{"compound": "LaY2Al3O9", "space_group": "Cm", "method": "PBE0", "computed minimum direct energy gap [eV]": 4.529}
{"compound": "H2Ca2O3", "space_group": "P-3m1", "system": "-1.6% uniaxial strain along [11-20]", "method": "ωB97X", "computed minimum direct energy gap [eV]": 10.46, "median energy of optical excitations [eV]": 17.03}
{"compound": "In3GaAl3P7 (indium gallium aluminum phosphide)", "space_group": "R3m, no. 160", "system": "under biaxial strain of +2% in the (0001) plane, other dimensions fixed", "method": "r²SCAN-L", "computed minimum direct energy gap [eV]": 1.167}
{"compound": "HfZrSe6 (hafnium zirconium selenide)", "space_group": "Pm, no. 6", "method": "HSE06+D3(BJ)", "computed minimum direct energy gap [eV]": 1.352}
{"compound": "VAg2PO6", "space_group": "C2/m, no. 12", "method": "M06-SX", "computed minimum direct energy gap [eV]": 4.043}
{"compound": "GaIn7Se4S4", "space_group": "P3m1, no. 156", "system": "at 1 gigapascals", "method": "evGW0@PBEsol", "computed minimum direct energy gap [eV]": 1.313}
{"compound": "C20H14N2", "space_group": "P-1, no. 2", "system": "at 2 gigapascals", "method": "optB88-vdW", "computed minimum direct energy gap [eV]": 2.092}
{"compound": "ZrTi3Pd4In2Sb2", "space_group": "C2", "method": "r²SCAN+rVV10", "computed minimum direct energy gap [eV]": 0.536}